DFT results

Crystal & Symmetry & Method & Formation energy [eV per atom] \\
\hline
cubic Ag3NbSe4 (silver niobium selenide) & No. 215 & r2SCAN & -0.50 \\
monoclinic LiAgBeGeS4 & No. 7 & HSE06 & -0.79 \\